Calculated properties

DFT-r2SCAN run on RuOF2 (C2/c) finished: heat of formation = -1.7 eV atom⁻¹
DFT-r2SCAN run on Ti5Ru4 (P-3m1), oxygen interstitial defect (O_i) finished: binding energy E_b of one inserted O atom = 3.03 eV, relaxation volume of one O interstitial = 8.6 Å3, change in the cell's net magnetic moment due to a single oxygen interstitial = 0.00 μB
DFT-r2SCAN run on Ta2Ru4SnGe(10-13) surface (P-3m1) finished: surface energy per unit area = 1.8 J/m2
r2SCAN+rVV10 run on ZnGaS2Cl (P-3m1) finished: net spin moment = 0.0 μB per atom
DFT-r2SCAN run on Ba8Mo8O31(O2) (P1) finished: heat of formation = -2.7 eV atom⁻¹
r2SCAN+rVV10 run on BaIr4Sb12 (Im-3), (301) surface finished: surface energy per unit area = 1.0 J/m2
DFT-r2SCAN run on FeCu (Cmme) finished: mass density = 8.45 g/cm3, E_hull (compound itself excluded from the hull) = 65 meV per atom, cohesive energy = 4.21 eV atom⁻¹, density of states at the Fermi level = 0.47 per eV per atom
r2SCAN+rVV10 run on Mg5Al2Te8 (I-4m2) finished: shear modulus = 15 GPa, E = 39 GPa
DFT-HSE06 run on RbY3F10 (Fm-3m) finished: calculated band-gap energy = 9.3 eV
DFT-r2SCAN run on MnFeSi2 (Fm-3m) finished: mass density = 6.70 g/cm3, E_hull (compound itself excluded from the hull) = 131 meV per atom, cohesive energy = 4.51 eV atom⁻¹, density of states at the Fermi level = 0.56 per eV per atom
DFT-r2SCAN run on CsLiMg4(BF4)10 (P-1) finished: proportion of the equilibrium particle surface occupied by the dominant facet type = 63 %, elongation of the Wulff shape = 1.01, formation energy of a 5 nm nanoparticle = -3.253 eV atom⁻¹
DFT-r2SCAN run on α-WO3 (P4/nmm) finished: net spin moment = 0.0 μB per atom
DFT-r2SCAN run on YSiBO5 (P21/c) finished: mean atomic volume = 11 A^3/atom
DFT-r2SCAN run on La4Sc4PS10Cl (P1), (111) surface finished: surface energy per unit area = 0.8 J/m2
DFT-r2SCAN run on CaLaNiN (Cmcm) finished: mass density = 5.29 g/cm3, cohesive energy = 4.62 eV atom⁻¹, density of states at the Fermi level = 0.378 per eV per atom
DFT-r2SCAN run on AlVSiO5(010) surface (Pnma) finished: surface energy per unit area = 0.9 J/m2
DFT-r2SCAN run on PrWN3 (Pnma) finished: mean atomic volume = 13 A^3/atom
r2SCAN+rVV10 run on Nb3WSe8 (Cm) finished: barrier height for layer gliding = 1.74 meV Å⁻², interlayer slip barrier (harder-to-shear interface if there are two) = 1.74 meV Å⁻²
DFT (LDA) run on Ti5Re3Pt (P3m1) finished: mean atomic volume = 15 A^3/atom
r2SCAN+rVV10 run on Sc3Ge6SbTe12 (P-1) finished: K_0 = 37 GPa
r2SCAN+rVV10 run on Ag10GaAl5F28 (P4/m) finished: mean atomic volume = 12 A^3/atom
revTPSS run on Ta3Pt (P4/nmm) finished: mass density = 18.00 g/cm3, density of states at the Fermi level = 0.92 per eV per atom
DFT-r2SCAN run on hcp Mg (P63/mmc), (0001) surface finished: surface energy per unit area = 0.6 J/m2 [lab value: Mg (P63/mmc): mean surface energy 0.79 J/m²]
DFT-r2SCAN run on Mg2Rh2PtBi (P4/nmm) finished: calculated band-gap energy = 0.0 eV
DFT-r2SCAN run on Ba2LaSc2O6 (I4/mmm) (remark: the magnetic order is undecided) finished: net spin moment = 0.1 μB per atom
DFT-r2SCAN run on Cu3Cd2Zn2Al3Te8Se2 (C2) finished: mean atomic volume = 28 A^3/atom
DFT-PBEsol run on NiSi2 (Fm-3m) finished: mass density = 4.88 g/cm3, E_hull (compound itself excluded from the hull) = -44 meV per atom, density of states at the Fermi level = 0.29 per eV per atom [lab value: density 4.83 g/cm³ (cubic, 298 K)]
DFT-r2SCAN run on SrGa12O19 (P63mc) finished: K_0 = 189 GPa
RPBE run on YPd4Cu6Au2(001) surface (Immm) (remark: on the YPd2Au2 side of (001), C next to Pd, O to Au, Pd and Y) finished: E_ads(dissociated CO2, adjacent fragments, RPBE) = 0.40 eV
DFT-r2SCAN run on Ti4Ir2Au2Zn (I4/mmm) finished: K_0 = 169 GPa
DFT-r2SCAN run on Zr3Re5Os(10-14) surface (R-3) finished: work function φ = 4.3 eV
DFT-r2SCAN run on Sc2AsTe (R-3m) finished: shear modulus = 52 GPa, E = 127 GPa